Relaxed structures from a DFT study of an As vacancy near the interface of HfO2 on GaAs(110)

They can include metastable forms and reference structures, such as a clean host or a free molecule. Learned potentials proposed many of the starting structures, and made any amorphous part.

A periodic cell (As47Ga48H4Hf39O78, charge +1), relaxed in r2SCAN:
216
Lattice="11.3358 0 0 0 12.0234 0 -0.0142 0.5917 27.5038" pbc="T T T"
As 7.045 0.127 0.024
Ga 8.202 2.284 0.12
As 1.246 0.119 0.312
As 6.889 4.383 0.291
Ga 2.825 2.068 0.46
As 1.312 4.054 0.472
Ga 8.688 10.379 0.496
Ga 8.503 6.165 0.639
Ga 2.658 10.164 0.579
As 1.29 8.09 0.725
As 7.333 8.321 0.669
Ga 2.624 6.038 0.813
Ga 5.843 0.214 2.231
As 9.816 2.203 2.231
Ga 0.012 0.25 2.414
As 4.288 2.143 2.448
Ga 5.656 4.194 2.428
As 4.312 10.261 2.384
Ga 11.316 4.106 2.528
As 4.31 6.223 2.531
Ga 5.696 8.254 2.526
As 9.951 6.158 2.581
As 9.954 10.271 2.574
Ga 11.253 8.221 2.708
Ga 8.521 2.196 4.342
As 1.429 0.244 4.442
As 7.077 0.211 4.392
As 7.075 4.179 4.445
Ga 2.869 10.274 4.412
Ga 2.91 2.199 4.48
As 1.449 4.185 4.53
Ga 2.85 6.21 4.524
Ga 8.478 6.179 4.526
As 7.1 8.218 4.528
Ga 8.486 10.251 4.525
As 1.47 8.24 4.568
Ga 5.686 0.231 6.417
As 9.936 2.229 6.394
As 4.262 10.253 6.444
Ga 0.016 0.229 6.463
As 4.251 2.22 6.526
Ga 5.676 4.207 6.466
As 4.265 6.214 6.537
As 9.942 6.218 6.499
Ga 0.017 8.234 6.538
Ga 5.663 8.239 6.505
As 9.942 10.238 6.507
Ga 0.037 4.217 6.581
As 7.141 0.226 8.403
Ga 8.555 2.252 8.421
Ga 2.838 10.264 8.443
As 1.412 0.228 8.497
Ga 2.79 2.246 8.507
As 7.095 4.226 8.469
Ga 2.826 6.213 8.535
Ga 8.514 6.229 8.478
As 1.454 8.235 8.521
As 7.098 8.246 8.498
Ga 8.549 10.235 8.523
As 1.384 4.249 8.708
As 10.019 2.308 10.42
Ga 5.716 12.221 10.375
Ga 0.02 0.263 10.526
As 4.271 2.216 10.469
Ga 5.689 4.22 10.484
As 4.274 6.228 10.545
As 9.898 6.246 10.487
Ga 0.03 8.193 10.502
Ga 5.663 8.295 10.479
As 10.005 10.23 10.53
As 4.213 10.267 10.463
Ga 0.073 4.33 10.923
Ga 8.552 2.298 12.339
As 7.281 12.241 12.267
As 7.1 4.237 12.444
Ga 8.376 6.321 12.39
As 7.022 8.319 12.484
Ga 2.759 10.239 12.468
Ga 8.589 10.187 12.516
Ga 3.214 1.794 12.595
As 1.421 8.169 12.569
As 1.367 12.254 12.636
Ga 3.241 6.549 12.741
Ga 0.157 4.663 13.62
Ga 5.672 12.085 13.978
As 10.229 2.451 14.146
As 9.711 6.212 14.379
Ga 11.142 8.204 14.425
As 4.118 10.247 14.428
Ga 5.776 4.172 14.486
Ga 5.7 8.351 14.543
As 4.358 2.121 14.645
Ga 11.132 12.265 14.65
As 9.799 10.233 14.684
As 4.422 6.218 14.804
O 1.291 5.253 14.983
H 9.315 2.693 15.34
O 6.455 11.641 15.625
H 6.606 8.558 15.791
O 7.05 4.113 15.93
O 0.419 8.018 16.283
O 0.087 0.701 16.519
Hf 1.567 6.201 16.639
Hf 8.354 5.607 16.724
Hf 4.388 11.88 16.681
O 8.671 7.868 17.186
O 9.033 3.8 17.338
Hf 10.258 9.034 17.34
O 6.527 6.272 17.409
Hf 7.271 11.609 17.396
O 3.085 1.162 17.476
O 5.863 1.179 17.485
O 2.739 10.717 17.498
O 8.534 1.299 17.623
Hf 10.392 2.321 17.632
Hf 6.932 2.861 17.609
O 2.865 4.867 17.563
O 3.18 7.44 17.599
O 5.086 3.773 17.82
O 0.161 5.483 17.806
O 5.385 10.491 17.83
O 9.005 10.636 17.821
Hf 4.618 5.916 17.977
Hf 1.298 12.161 18.067
O 1.085 2.449 18.186
Hf 3.194 3.01 18.355
Hf 3.682 9.233 18.492
O 8.728 5.944 18.727
O 0.075 10.388 18.691
Hf 7.408 7.55 18.91
O 10.656 7.876 19.021
O 10.808 0.926 19.119
O 5.251 7.739 19.195
Hf 10.592 5.833 19.536
O 7.284 11.79 19.486
O 7.162 3.208 19.645
O 10.441 3.469 19.648
Hf 9.352 11.665 19.622
O 7.674 9.261 19.844
O 4.893 5.218 19.944
O 2.151 9.018 19.866
O 1.926 0.664 19.983
O 4.324 2.142 20.024
O 2.233 3.773 20.012
O 4.178 10.348 20.223
Hf 0.729 2.398 20.436
Hf 0.162 9.081 20.374
Hf 6.264 10.467 20.612
O 7.235 6.804 20.8
Hf 5.525 3.439 20.941
Hf 8.784 3.399 20.924
O 8.957 1.247 20.968
O 0.668 6.372 20.964
O 10.145 10.559 21.088
Hf 3.488 0.575 21.239
O 9.427 5.291 21.171
Hf 5.247 6.766 21.26
Hf 2.253 5.167 21.543
O 3.283 7.055 21.454
O 5.427 12.103 21.579
O 10.035 8.02 21.699
Hf 3.125 9.153 21.753
O 5.294 8.805 21.857
O 0.17 1.274 22.088
O 0.892 3.687 22.102
O 7.232 4.337 22.095
O 4.114 4.29 22.217
O 1.139 8.892 22.234
O 7.528 10.835 22.313
Hf 8.198 6.26 22.546
O 2.893 1.87 22.569
O 3.055 11.055 22.576
O 5.93 2.317 22.684
Hf 9.197 9.569 22.747
O 9.327 2.995 22.847
Hf 9.671 0.897 22.871
Hf 0.191 7.237 23.075
O 5.869 6.495 23.172
O 7.745 8.251 23.323
O 1.759 5.876 23.37
Hf 6.259 12.266 23.377
O 9.998 6.021 23.6
Hf 0.946 2.416 23.751
O 10.027 11.14 23.804
Hf 4.223 3.052 23.94
Hf 5.808 8.644 23.897
O 3.536 8.802 23.936
O 7.904 1.136 24.034
Hf 7.596 3.186 24
O 10.252 8.585 24.192
O 5.535 10.601 24.282
O 4.598 0.963 24.471
O 7.813 5.327 24.462
O 10.71 1.45 24.618
Hf 3.418 11.396 24.562
O 1.718 12.449 24.67
O 2.432 3.217 24.831
O 4.002 5.056 24.77
O 0.183 4.22 24.912
O 5.915 3.535 25
Hf 5.819 5.687 25.186
O 0.886 7.271 25.168
Hf 2.03 5.256 25.292
O 0.956 9.873 25.333
Hf 9.808 5.086 25.38
Hf 11.302 11.671 25.407
O 5.695 7.626 25.554
Hf 2.556 8.54 25.667
O 8.803 3.374 25.784
Hf 10.731 8.577 26.099
O 3.417 10.32 26.311
O 3.11 6.771 26.433
O 9.735 6.783 26.571
O 10.007 10.431 26.611
H 3.875 2.649 26.818
H 6.41 8.88 26.982

A periodic cell (As47Ga48H4Hf39O78, charge +2, net moment 1 μB), relaxed in r2SCAN:
216
Lattice="11.3358 0 0 0 12.0234 0 -0.0142 0.5917 27.5038" pbc="T T T"
As 7.037 0.118 0.005
Ga 8.192 2.274 0.109
As 1.244 0.114 0.306
As 6.886 4.375 0.29
Ga 2.822 2.058 0.443
As 1.313 4.045 0.455
Ga 8.681 10.375 0.483
Ga 8.492 6.163 0.629
Ga 2.651 10.158 0.573
As 1.288 8.084 0.724
As 7.327 8.319 0.656
Ga 2.618 6.031 0.806
Ga 5.834 0.201 2.204
As 9.809 2.19 2.207
Ga 0.006 0.24 2.398
As 4.288 2.132 2.428
Ga 5.647 4.185 2.414
As 4.306 10.252 2.372
Ga 11.3 4.097 2.484
As 4.309 6.216 2.517
Ga 5.691 8.247 2.505
As 9.944 6.15 2.566
As 9.95 10.262 2.559
Ga 11.243 8.213 2.693
Ga 8.506 2.179 4.303
As 1.426 0.23 4.424
As 7.071 0.193 4.363
Ga 2.907 2.18 4.448
As 7.07 4.167 4.428
Ga 2.861 10.259 4.389
As 1.455 4.173 4.463
Ga 2.845 6.205 4.495
Ga 8.466 6.169 4.5
As 7.097 8.209 4.505
Ga 8.482 10.239 4.5
As 1.462 8.228 4.551
Ga 0.009 0.21 6.433
Ga 5.678 0.204 6.375
As 9.925 2.208 6.35
Ga 5.671 4.194 6.439
As 4.254 10.234 6.421
As 4.259 2.199 6.49
Ga 0.016 4.2 6.461
As 4.266 6.203 6.507
As 9.937 6.208 6.471
Ga 0.01 8.224 6.512
Ga 5.661 8.226 6.472
As 9.935 10.224 6.486
Ga 8.507 2.216 8.341
As 7.117 0.19 8.373
As 7.086 4.211 8.449
Ga 8.495 6.218 8.434
Ga 2.845 10.249 8.422
As 1.408 0.205 8.47
Ga 2.812 2.194 8.464
As 1.433 4.226 8.532
Ga 2.839 6.23 8.5
As 1.448 8.228 8.498
As 7.089 8.236 8.476
Ga 8.549 10.218 8.498
As 4.265 2.208 10.447
As 9.957 2.208 10.358
Ga 11.236 4.264 10.438
Ga 5.708 12.21 10.355
Ga 5.677 4.215 10.46
As 4.261 6.219 10.526
As 9.886 6.271 10.471
Ga 0.062 8.197 10.494
Ga 5.657 8.287 10.457
As 10.002 10.207 10.514
As 4.205 10.257 10.452
Ga 0.046 12.237 10.508
As 7.274 12.225 12.248
Ga 8.51 2.3 12.289
As 7.071 4.233 12.437
Ga 8.352 6.298 12.372
As 7.02 8.313 12.461
Ga 2.767 10.232 12.469
Ga 8.597 10.179 12.506
Ga 3.228 1.781 12.583
As 1.426 8.157 12.57
As 1.368 12.253 12.633
Ga 3.25 6.54 12.73
Ga 11.315 4.653 13.947
Ga 5.682 12.079 13.979
As 10.17 2.412 14.109
As 9.643 6.326 14.398
Ga 11.173 8.257 14.442
As 4.127 10.241 14.424
Ga 5.766 4.173 14.505
Ga 5.7 8.338 14.529
As 4.36 2.112 14.635
As 9.791 10.253 14.685
Ga 11.158 12.259 14.668
As 4.405 6.216 14.8
O 1.28 5.221 15.084
H 9.251 2.694 15.288
O 6.464 11.647 15.623
H 6.628 8.538 15.76
O 7.045 4.12 15.937
O 0.415 8.036 16.294
O 0.088 0.725 16.516
Hf 1.573 6.231 16.715
Hf 4.38 11.888 16.682
Hf 8.337 5.629 16.751
O 8.662 7.88 17.205
O 9.054 3.819 17.317
O 6.518 6.282 17.422
Hf 10.251 9.047 17.365
Hf 7.264 11.621 17.404
O 3.079 1.172 17.473
O 5.854 1.19 17.481
O 2.736 10.728 17.501
O 8.525 1.317 17.632
Hf 6.925 2.867 17.617
O 2.866 4.882 17.601
O 3.182 7.45 17.618
Hf 10.388 2.334 17.667
O 5.081 3.781 17.824
O 5.379 10.498 17.82
O 9 10.652 17.822
O 0.167 5.507 17.856
Hf 4.621 5.92 18.01
Hf 1.294 12.17 18.077
O 1.081 2.454 18.199
Hf 3.195 3.01 18.374
Hf 3.686 9.25 18.506
O 8.715 5.951 18.744
O 0.074 10.395 18.693
Hf 7.401 7.566 18.936
O 10.646 7.891 19.037
O 10.802 0.924 19.131
O 5.253 7.75 19.209
O 7.269 11.795 19.491
O 7.16 3.215 19.648
Hf 10.577 5.855 19.574
Hf 9.339 11.67 19.639
O 10.432 3.469 19.657
O 2.151 9.034 19.873
O 7.687 9.276 19.861
O 1.927 0.669 19.987
O 4.327 2.143 20.027
O 2.234 3.771 20.027
O 4.903 5.222 19.958
O 4.185 10.355 20.23
Hf 0.163 9.097 20.389
Hf 0.727 2.401 20.453
Hf 6.266 10.473 20.637
O 7.232 6.815 20.818
Hf 8.777 3.4 20.937
O 8.947 1.248 20.976
Hf 5.525 3.438 20.957
O 0.666 6.379 20.981
O 10.146 10.568 21.099
Hf 3.487 0.578 21.248
O 9.42 5.291 21.19
Hf 5.245 6.767 21.282
O 3.28 7.058 21.454
Hf 2.252 5.168 21.554
O 5.426 12.107 21.594
O 10.036 8.025 21.702
Hf 3.125 9.155 21.762
O 5.293 8.807 21.869
O 0.164 1.277 22.096
O 0.884 3.692 22.11
O 7.225 4.339 22.104
O 4.114 4.296 22.223
O 1.139 8.896 22.243
O 7.528 10.842 22.326
O 2.889 1.876 22.571
Hf 8.19 6.262 22.567
O 3.052 11.058 22.581
O 5.927 2.318 22.695
Hf 9.194 9.57 22.756
Hf 9.664 0.896 22.881
O 9.321 2.995 22.856
Hf 0.189 7.239 23.082
O 5.869 6.496 23.188
O 7.741 8.254 23.335
O 1.759 5.88 23.376
Hf 6.254 12.269 23.395
O 9.993 6.026 23.609
Hf 0.937 2.419 23.761
O 10.023 11.14 23.811
Hf 5.803 8.647 23.913
O 3.534 8.799 23.938
O 7.901 1.138 24.046
Hf 4.219 3.052 23.95
Hf 7.591 3.187 24.011
O 10.251 8.586 24.196
O 5.53 10.603 24.293
O 4.59 0.965 24.48
O 7.809 5.326 24.475
O 10.704 1.449 24.625
Hf 3.41 11.399 24.569
O 1.713 12.452 24.673
O 2.426 3.216 24.837
O 3.998 5.053 24.775
O 0.179 4.218 24.909
O 5.911 3.534 25.011
Hf 5.812 5.686 25.2
O 0.882 7.27 25.174
Hf 2.027 5.255 25.294
O 0.956 9.873 25.335
Hf 9.807 5.084 25.385
Hf 11.299 11.669 25.409
O 5.685 7.625 25.566
Hf 2.554 8.538 25.667
O 8.802 3.371 25.789
Hf 10.729 8.574 26.102
O 3.415 10.316 26.314
O 3.109 6.769 26.433
O 9.732 6.781 26.574
O 10.005 10.429 26.613
H 3.877 2.636 26.807
H 6.4 8.874 26.974

A periodic cell (As47Ga48H4Hf39O78, charge +3), relaxed in r2SCAN:
216
Lattice="11.3358 0 0 0 12.0234 0 -0.0142 0.5917 27.5038" pbc="T T T"
Ga 8.191 2.267 0.108
As 1.257 0.115 0.303
As 6.894 4.374 0.296
Ga 2.836 2.053 0.434
As 1.328 4.04 0.45
Ga 8.686 10.381 0.485
Ga 8.495 6.166 0.633
As 7.338 8.322 0.65
Ga 2.662 10.161 0.577
As 1.305 8.086 0.735
Ga 2.626 6.029 0.813
Ga 5.842 0.188 2.188
As 9.814 2.177 2.187
Ga 0.014 0.234 2.389
As 4.303 2.12 2.416
Ga 5.654 4.176 2.412
As 4.317 10.243 2.368
Ga 11.299 4.087 2.454
As 4.324 6.209 2.512
Ga 5.699 8.241 2.489
As 9.954 6.142 2.56
As 9.962 10.256 2.556
Ga 11.247 8.205 2.691
As 7.083 0.172 4.342
Ga 8.508 2.16 4.273
As 1.438 0.213 4.411
Ga 2.921 2.158 4.429
As 7.082 4.149 4.42
As 1.476 4.155 4.407
Ga 2.868 10.24 4.375
Ga 2.857 6.194 4.48
Ga 8.47 6.154 4.483
As 1.472 8.211 4.545
As 7.111 8.195 4.484
Ga 8.492 10.223 4.487
Ga 5.689 0.168 6.343
As 9.931 2.179 6.311
Ga 0.016 0.185 6.408
Ga 0.02 4.175 6.362
Ga 5.687 4.172 6.429
As 9.945 6.185 6.449
Ga 5.679 8.207 6.445
As 4.265 10.205 6.401
As 4.285 2.17 6.467
As 4.289 6.183 6.488
Ga 0.017 8.2 6.497
As 9.947 10.2 6.474
Ga 8.487 2.164 8.277
As 7.117 12.164 8.347
Ga 2.845 2.128 8.432
As 1.503 4.189 8.387
As 7.101 4.182 8.446
Ga 8.497 6.203 8.407
Ga 2.867 10.216 8.402
As 1.425 12.186 8.445
Ga 2.867 6.231 8.473
As 1.461 8.204 8.486
As 7.1 8.215 8.455
Ga 8.575 10.186 8.488
Ga 11.08 4.2 9.979
As 9.958 2.122 10.281
Ga 5.717 12.168 10.333
As 4.281 2.177 10.434
As 9.924 6.235 10.446
Ga 5.67 8.264 10.432
As 4.209 10.225 10.441
Ga 5.684 4.186 10.454
As 4.276 6.19 10.513
Ga 0.119 8.164 10.505
As 10.032 10.161 10.515
Ga 0.099 12.18 10.495
Ga 8.511 2.264 12.197
As 7.293 12.18 12.213
Ga 8.363 6.229 12.325
As 7.082 4.182 12.444
As 7.043 8.264 12.424
Ga 8.621 10.139 12.5
Ga 2.797 10.204 12.478
Ga 3.288 1.738 12.585
As 1.469 8.113 12.603
As 1.4 12.238 12.642
Ga 3.324 6.519 12.739
Ga 5.735 12.054 13.979
As 10.03 2.318 14.116
As 9.522 6.462 14.401
As 4.179 10.213 14.419
Ga 5.739 8.293 14.513
Ga 11.205 8.253 14.471
As 4.413 2.075 14.645
Ga 5.859 4.12 14.575
As 9.813 10.235 14.681
Ga 11.169 12.244 14.656
As 4.447 6.154 14.824
Ga 10.764 4.514 14.99
H 8.924 2.223 15.145
O 1.091 5.141 15.315
O 6.514 11.699 15.634
H 6.677 8.505 15.73
O 7.177 4.037 16.089
O 0.383 8.06 16.342
O 0.094 0.745 16.51
Hf 8.366 5.668 16.716
Hf 4.334 11.882 16.674
O 9.841 4.122 16.752
Hf 1.605 6.29 16.8
O 8.643 7.893 17.239
O 6.513 6.283 17.423
Hf 10.225 9.083 17.393
Hf 7.233 11.617 17.434
O 3.047 1.183 17.459
O 2.731 10.732 17.51
O 5.764 1.137 17.551
O 8.491 1.536 17.601
Hf 10.428 2.357 17.588
O 2.88 4.914 17.64
O 3.239 7.489 17.601
Hf 6.75 2.805 17.71
O 5.015 3.795 17.813
O 5.385 10.495 17.794
O 9.022 10.756 17.797
Hf 4.63 5.94 18.039
O 0.374 5.679 18.124
Hf 1.284 12.179 18.099
O 1.071 2.482 18.199
Hf 3.142 3.031 18.399
Hf 3.699 9.267 18.523
O 8.724 5.833 18.684
O 0.071 10.395 18.709
Hf 7.401 7.542 18.943
O 10.806 0.93 19.123
O 10.519 7.946 19.105
O 5.265 7.751 19.229
O 7.285 11.836 19.503
O 10.364 3.484 19.601
O 7.123 3.225 19.671
Hf 10.555 5.929 19.658
Hf 9.356 11.694 19.671
O 7.649 9.299 19.789
O 2.148 9.041 19.88
O 1.925 0.712 19.988
O 4.32 2.177 20.032
O 2.204 3.782 20.05
O 4.92 5.23 19.979
O 4.2 10.36 20.233
Hf 0.673 2.429 20.446
Hf 0.159 9.108 20.422
Hf 6.274 10.49 20.652
O 7.257 6.824 20.828
Hf 8.758 3.408 20.946
O 8.957 1.265 20.986
Hf 5.499 3.46 21.016
O 0.653 6.439 21.053
O 10.145 10.576 21.122
O 9.409 5.289 21.233
Hf 3.477 0.614 21.264
Hf 5.254 6.787 21.294
O 3.288 7.068 21.458
Hf 2.237 5.188 21.576
O 5.42 12.131 21.597
O 10.024 8.038 21.738
Hf 3.125 9.17 21.773
O 5.302 8.824 21.878
O 0.158 1.293 22.093
O 0.842 3.717 22.106
O 7.208 4.349 22.119
O 4.086 4.308 22.254
O 1.139 8.922 22.265
O 7.525 10.847 22.326
O 2.884 1.901 22.592
Hf 8.183 6.276 22.605
O 3.054 11.076 22.577
O 5.91 2.329 22.727
Hf 9.192 9.581 22.792
Hf 9.664 0.911 22.902
O 9.307 3.005 22.864
Hf 0.19 7.259 23.116
O 5.872 6.507 23.198
O 1.761 5.891 23.397
O 7.738 8.268 23.364
Hf 6.243 12.28 23.406
O 9.987 6.049 23.637
Hf 0.928 2.443 23.76
O 10.02 11.156 23.829
Hf 5.795 8.657 23.93
O 3.531 8.816 23.941
Hf 4.209 3.054 23.993
Hf 7.587 3.193 24.032
O 7.894 1.142 24.052
O 10.251 8.605 24.228
O 5.528 10.612 24.299
O 4.581 0.967 24.497
O 7.803 5.333 24.497
O 10.707 1.464 24.63
Hf 3.4 11.399 24.576
O 1.712 12.461 24.673
O 3.996 5.053 24.8
O 2.409 3.225 24.856
O 0.171 4.232 24.912
O 5.91 3.54 25.036
Hf 5.807 5.692 25.224
O 0.886 7.281 25.195
Hf 2.025 5.263 25.314
O 0.966 9.884 25.349
Hf 9.805 5.091 25.403
Hf 11.307 11.678 25.42
O 5.665 7.633 25.579
Hf 2.562 8.544 25.682
O 8.802 3.369 25.794
Hf 10.738 8.584 26.131
O 3.427 10.319 26.322
O 3.115 6.774 26.443
O 9.742 6.788 26.59
O 10.018 10.442 26.628
H 3.889 2.632 26.794
H 6.418 8.878 26.962
As 7.025 0.702 27.496

A periodic cell (As47Ga48H4Hf39O78, charge +1), relaxed in r2SCAN:
216
Lattice="11.3358 0 0 0 12.0234 0 -0.0142 0.5917 27.5038" pbc="T T T"
As 7.046 0.127 0.028
Ga 8.197 2.286 0.112
As 1.246 0.124 0.313
As 6.89 4.386 0.293
Ga 2.826 2.071 0.462
As 1.315 4.056 0.474
Ga 8.691 10.38 0.496
Ga 8.507 6.166 0.638
Ga 2.658 10.168 0.577
As 1.292 8.093 0.727
As 7.335 8.322 0.669
Ga 2.626 6.041 0.812
Ga 5.847 0.218 2.235
As 9.816 2.206 2.242
Ga 0.015 0.255 2.416
Ga 5.66 4.197 2.43
As 4.313 10.265 2.386
As 4.292 2.146 2.451
Ga 11.318 4.107 2.527
As 4.313 6.226 2.533
Ga 5.698 8.258 2.525
As 9.955 6.161 2.583
As 9.958 10.274 2.575
Ga 11.258 8.225 2.709
As 1.431 0.248 4.447
As 7.083 0.215 4.399
Ga 8.526 2.2 4.359
Ga 2.874 10.28 4.416
Ga 2.915 2.2 4.482
As 1.455 4.188 4.528
As 7.079 4.183 4.45
Ga 2.856 6.214 4.526
Ga 8.481 6.184 4.525
As 7.103 8.223 4.527
Ga 8.491 10.255 4.525
As 1.476 8.244 4.571
Ga 5.697 0.237 6.425
As 9.936 2.232 6.427
Ga 0.02 0.233 6.469
As 4.258 2.223 6.529
Ga 5.684 4.208 6.471
As 4.273 6.217 6.541
As 9.947 6.224 6.498
Ga 0.022 8.24 6.538
Ga 5.668 8.246 6.504
As 9.946 10.243 6.509
As 4.268 10.261 6.45
Ga 0.036 4.22 6.567
As 7.15 0.234 8.419
As 1.412 0.232 8.506
Ga 2.803 2.237 8.512
Ga 8.564 2.26 8.47
As 7.099 4.229 8.48
Ga 2.838 6.228 8.54
Ga 8.511 6.236 8.47
As 1.46 8.243 8.523
As 7.103 8.254 8.497
Ga 8.558 10.242 8.526
Ga 2.847 10.273 8.451
As 1.406 4.252 8.68
Ga 5.723 12.229 10.389
Ga 0.042 0.262 10.549
As 4.267 2.217 10.483
As 10.017 2.299 10.512
Ga 5.691 4.219 10.493
As 9.891 6.273 10.487
Ga 0.043 8.21 10.504
Ga 5.668 8.294 10.478
As 10.009 10.241 10.534
As 4.221 10.269 10.472
As 4.28 6.23 10.552
Ga 0.044 4.344 10.815
As 7.284 12.249 12.284
As 7.101 4.236 12.448
Ga 8.377 6.315 12.404
Ga 8.565 2.302 12.462
As 7.029 8.317 12.477
Ga 2.766 10.243 12.477
Ga 8.584 10.186 12.514
Ga 3.211 1.788 12.613
As 1.425 8.166 12.576
As 1.36 12.248 12.658
Ga 3.274 6.568 12.758
Ga 0.326 4.935 13.472
H 11.216 2.945 13.872
Ga 5.662 12.081 13.983
As 9.731 6.177 14.378
Ga 11.131 8.199 14.429
As 4.119 10.236 14.436
As 9.949 2.344 14.528
Ga 5.784 4.178 14.492
Ga 5.73 8.365 14.547
Ga 11.079 12.217 14.635
As 4.36 2.128 14.654
As 9.769 10.189 14.677
As 4.461 6.237 14.815
O 1.362 5.353 14.943
O 6.444 11.633 15.627
H 6.642 8.586 15.787
O 7.052 4.109 15.93
O 0.423 8.037 16.281
O 0.131 0.598 16.497
Hf 8.364 5.587 16.737
Hf 1.572 6.234 16.657
Hf 4.391 11.872 16.696
O 8.677 7.851 17.181
O 8.999 3.789 17.394
O 6.533 6.258 17.409
Hf 10.255 9.025 17.35
Hf 7.277 11.601 17.391
O 3.087 1.152 17.481
O 5.859 1.165 17.497
Hf 10.377 2.299 17.509
O 2.859 4.869 17.546
O 2.744 10.704 17.503
O 8.524 1.286 17.551
Hf 6.931 2.853 17.605
O 3.168 7.435 17.605
O 5.076 3.767 17.81
O 0.142 5.501 17.779
O 5.389 10.482 17.846
O 9.011 10.629 17.813
Hf 4.62 5.904 17.97
O 1.065 2.457 18.134
Hf 1.298 12.148 18.062
Hf 3.174 3.008 18.341
Hf 3.683 9.227 18.503
O 8.726 5.944 18.74
O 0.064 10.39 18.715
Hf 7.405 7.544 18.909
O 10.657 7.872 19.024
O 10.795 0.942 19.067
O 5.247 7.728 19.186
Hf 10.591 5.813 19.538
O 7.307 11.794 19.479
O 7.153 3.194 19.643
Hf 9.379 11.663 19.611
O 10.449 3.511 19.667
O 7.666 9.259 19.832
O 4.891 5.214 19.939
O 2.148 9.015 19.87
O 1.916 0.684 19.98
O 4.308 2.148 20.02
O 2.212 3.78 19.991
O 4.174 10.348 20.225
Hf 0.704 2.409 20.407
Hf 0.159 9.074 20.382
Hf 6.266 10.477 20.597
O 7.228 6.81 20.802
Hf 5.518 3.436 20.934
Hf 8.784 3.405 20.911
O 8.975 1.253 20.951
O 0.663 6.373 20.963
O 10.145 10.562 21.095
Hf 3.477 0.582 21.235
O 9.417 5.304 21.178
Hf 5.241 6.763 21.258
Hf 2.248 5.163 21.538
O 3.279 7.055 21.453
O 5.423 12.113 21.565
O 10.032 8.026 21.704
Hf 3.125 9.154 21.755
O 5.291 8.804 21.851
O 0.171 1.279 22.075
O 0.897 3.684 22.096
O 7.225 4.34 22.09
O 4.107 4.291 22.213
O 1.139 8.891 22.241
O 7.521 10.836 22.304
Hf 8.193 6.262 22.546
O 2.899 1.869 22.579
O 3.054 11.059 22.575
O 5.927 2.321 22.683
Hf 9.192 9.575 22.749
O 9.321 2.997 22.837
Hf 9.673 0.903 22.858
Hf 0.187 7.237 23.076
O 5.864 6.497 23.172
O 7.742 8.255 23.323
O 1.755 5.877 23.367
Hf 6.257 12.268 23.364
O 9.993 6.025 23.604
Hf 0.953 2.414 23.739
O 10.023 11.146 23.804
Hf 4.222 3.054 23.94
Hf 5.806 8.647 23.892
O 3.534 8.805 23.936
O 7.902 1.137 24.022
Hf 7.59 3.188 23.988
O 10.248 8.589 24.196
O 5.534 10.604 24.275
O 4.602 0.965 24.474
O 7.809 5.326 24.461
O 10.714 1.455 24.606
Hf 3.422 11.4 24.56
O 1.718 12.447 24.67
O 2.43 3.218 24.832
O 3.999 5.059 24.767
O 0.182 4.224 24.912
O 5.914 3.539 24.999
Hf 5.817 5.691 25.182
O 0.885 7.274 25.169
Hf 2.027 5.257 25.288
O 0.953 9.875 25.336
Hf 9.805 5.086 25.378
Hf 11.299 11.676 25.4
O 5.696 7.63 25.552
Hf 2.554 8.544 25.665
O 8.8 3.373 25.782
Hf 10.73 8.58 26.098
O 3.416 10.323 26.311
O 3.108 6.775 26.433
O 9.736 6.782 26.573
O 10.005 10.436 26.613
H 3.878 2.652 26.823
H 6.414 8.876 26.981
